First-principles data

[r2SCAN meta-GGA] tungsten niobium telluride WNbTe4, freestanding sheet, both in-plane lattice constants changed by +1%: mean nearest-neighbor separation = 2.779 angstrom, distance between the outermost atomic planes = 4.228 angstrom, shortest Nb–neighbor distance in the first coordination shell = 2.763 angstrom, maximum first-shell Nb–neighbour separation r_max = 2.976 angstrom
[DFT (PBE)] cobalt nickel fluoride CoNiF4 (Cmmm), shear strain of +2.4% between the [001] and [010] directions: mean nearest-neighbor separation = 2.022 angstrom, shortest Co–neighbor distance in the first coordination shell = 2.026 angstrom, maximum first-shell Co–neighbour separation r_max = 2.066 angstrom